Simulation summary

Q: What does r2SCAN give for Y3Mg2Ir2PdZn [No. 38]?
A: The energy width ΔE of the hyperbolic window is 0.00 eV and the average imaginary part of the interband relative permittivity (800–2500 nm) is 41.

Task: estimate the r2SCAN result for Ca3Ag8In [No. 160].
Answer: energy width ΔE of the hyperbolic window 0.00 eV and average imaginary part of the interband relative permittivity (800–2500 nm) 50

Q: What does r2SCAN give for Mg4Rh5Zn [No. 123]?
A: The energy width ΔE of the hyperbolic window is 0.00 eV and the average imaginary part of the interband relative permittivity (800–2500 nm) is 17.

Task: estimate the r2SCAN result for Sr3Au4Ga2 [No. 12].
Answer: energy width ΔE of the hyperbolic window 0.00 eV and average imaginary part of the interband relative permittivity (800–2500 nm) 39

Q: What does r2SCAN give for CaPtIn2 [No. 63]?
A: The energy width ΔE of the hyperbolic window is 0.00 eV and the average imaginary part of the interband relative permittivity (800–2500 nm) is 23.

Q: What does r2SCAN+rVV10 give for K3Ag2CdCl9 [No. 164]?
A: The energy width ΔE of the hyperbolic window is 0.00 eV and the average imaginary part of the interband relative permittivity (800–2500 nm) is 7.1.

Q: What does r2SCAN give for In12GaBi3 [No. 123]?
A: The energy width ΔE of the hyperbolic window is 0.00 eV and the average imaginary part of the interband relative permittivity (800–2500 nm) is 83.

Q: What does r2SCAN give for YNiSi [No. 109]?
A: The energy width ΔE of the hyperbolic window is 0.00 eV and the average imaginary part of the interband relative permittivity (800–2500 nm) is 34.